Calculated properties

## BiCuSeO (P4/nmm, no. 129), -2% (110) biaxial strain
HSE06 results
theoretical minimum direct band gap: 1.399 eV

## NaCl-type ZnS
PBEsol results
compression modulus: 100 GPa
measured: bulk modulus = 85 GPa (high-pressure phase, powder, isothermal, extrapolated to zero pressure, derivative assumed 4, static compression)

## WRe (Cmmm, no. 65), (100) in-plane biaxial strain of +2%, no out-of-plane cell relaxation
PBEsol results
remark: doubtful: differences from other cells or methods may come from unequal k-meshes, smearings or other settings; without LO-TO splitting
maximum zone-center phonon frequency (no LO-TO splitting): 181 cm-1

## rock-salt AlP (Fm-3m, no. 225)
PBEsol results
V/N: 15.9 Å³ per atom

## simple cubic BaBiO3
vdW-DF2 results
density of states within about 0.2 eV of the Fermi energy: 0.198 states/eV per atom
structural energy difference relative to the C2/m form: 43.58 meV/atom

## Ti4Cr2Ag3O13 (C2/m)
PBE+U results
largest local magnetic moment (spin contribution): 2.780 Bohr magnetons

## GaAlP2 (R3m)
PBEsol results
V/N: 20.3 Å³ per atom

## Zr3Co8Al (R3m, no. 160), -3.6% uniaxial deformation along [0001]
PBE results
density of states within about 0.4 eV of the Fermi energy: 1.266 states/eV per atom
spin polarization near the Fermi level: -32.18 %
largest local magnetic moment (spin contribution): 0.965 Bohr magnetons
strain-induced change in total energy: 9.352 meV/atom
stress along the uniaxial loading direction (positive for tension): -6.713 GPa